Mg3Ag2Ga4Al2 (P-3m1) | r2SCAN+D4 | near-Fermi-level density of states (DOS, window half-width ≈ 0.4 eV) 0.249 states/eV per atom
Mg2Y3Au2AgIn (Amm2) | PET-OMat-S (machine-learned potential) (remark: doubtful: it relaxed to a cell whose proportions differ from the given one's by over 8%) | enthalpy of formation -0.62 eV per atom
Zr2Co2Sn, (100) film, approximately 11 Å thick, indexed in the ordered unit cell, with Ir on the outermost Co sites | DFT-PBEsol | avg. NN distance r_NN 2.610 Å | distance between the outermost atomic planes 9.196 Å | shortest interatomic distance between a substituted site and the remainder of the film 2.622 Å
K2AuCoO4 (Amm2), (010)-oriented surface, slab thickness = 8.8 Å | DFT-HSE06 | total magnetic moment per atom 0.25 Bohr magnetons per atom
zinc oxide (ZnO) (F-43m), Ge-for-Zn substitution, 1-in-16 replacement | DFT-HSE06 (remark: doubtful: it includes the strain energy of another functional's geometry) | ΔE_sub 2.19 eV
Hf2TiGeO8 (P2), neutral missing Hf atom (site 2 of 2), cell size N_atoms = 36 | DFT-r2SCAN | largest on-site spin moment 1.099 μ_B
GeSi3C3Sn (Amm2), (010)-oriented surface, slab thickness = 10.3 Å | r2SCAN+SOC (remark: doubtful) | near-Fermi-level density of states (DOS, window half-width ≈ 0.2 eV) 0.252 states/eV per atom
ordered Mg0.25Cd0.25Zn0.5Te (P3m1) | PET-MAD-S 1.6 (machine-learned potential) (remark: without LO-TO splitting) | maximum zone-center phonon frequency (no LO-TO splitting) 285 1/cm
NiPt (P2/m) | PET-OMat-S (machine-learned potential) | V/N 13.3 A^3/atom
SrAu3 (R-3m), (11-20) surface, 4.7 Å film | DFT-r2SCAN | avg. NN distance r_NN 2.841 Å | slab thickness d between the centres of the outermost atoms 2.801 Å | minimum interatomic distance 2.765 Å
Ge3Si2C (P3m1), neutral missing C atom, 24-atom supercell, elemental reference states | DFT-r2SCAN | defect formation enthalpy ΔH_f -1.71 eV
LaSc2Al3, (110) film, approximately 12 Å thick, indexed in the ordered unit cell, with Ga on the outermost Al sites | DFT-HSE06 | work function Φ 3.39 eV
La2GeI2 (R-3m), sheet, 3-layer slab | HISS | electron effective mass m* 0.27 m₀
V4GeSiN2 (P-6m2), neutral V vacancy (site 2 of 2), 32-atom cell, from the pure elements | DFT-PBEsol | defect formation enthalpy ΔH_f 1.40 eV
ordered Ga0.625Al0.375As0.25Sb0.75 (Pm), Ge-for-As substitution (next to 2 Al and 2 Ga), 1-in-4 replacement | MACE-MPA-0 (machine-learned potential) | ΔE_sub 0.99 eV
Al2B5N5As2 (R3m) | vdW-DF-cx | near-Fermi-level density of states (DOS, window half-width ≈ 0.4 eV) 0.096 states/eV per atom
Sc6GeTe3S2 (C2) | MS0 (remark: doubtful: it includes the strain energy of another functional's geometry) | enthalpy of formation -1.38 eV per atom
ordered CaCuAs0.5Sb0.5 (P-6m2) | DFT-PBEsol | C33 70.46 GPa | C44 34.80 GPa | Poisson's ratio (Hill) 0.240 | polycrystalline longitudinal sound velocity 4.679 km/s | transverse wave speed c_T in a polycrystalline solid 2.737 km/s | Debye temperature from elastic constants 327.6 K
Ta8V8Fe5Co3 (P422) | DFT-HSE06 | near-Fermi-level density of states (DOS, window half-width ≈ 0.4 eV) 0.723 states/eV per atom | ΔE_mix vs. P4/nbm TaVCo and P4/nbm TaVFe 1.929 meV/atom
KH8N3 (C222_1), neutral missing H atom (site 1 of 4), cell size N_atoms = 48 | DFT (LDA) | total spin moment per cell 1 μ_B | largest on-site spin moment 0.824 μ_B
ordered Hf0.5Zr0.25Ti0.25Se2 (P2), sheet, 1L | SevenNet-0 (machine-learned potential) (remark: doubtful: it includes the strain energy of another functional's geometry) | enthalpy of formation -1.28 eV per atom
Ti2MoGe6 (C222) | rMS-RPBEl (remark: doubtful: it includes the strain energy of another functional's geometry) | enthalpy of formation -0.41 eV per atom
Ac2MnNiO6 (C2/m), neutral missing Ni atom, 40-atom supercell, elemental reference states | BEEF-vdW (remark: doubtful: it includes the strain energy of another functional's geometry) | defect formation enthalpy ΔH_f 2.04 eV
Ir2PdNi (R-3m), (11-20)-oriented surface, slab thickness = 6.7 Å | SOGGA | near-Fermi-level density of states (DOS, window half-width ≈ 0.2 eV) 1.872 states/eV per atom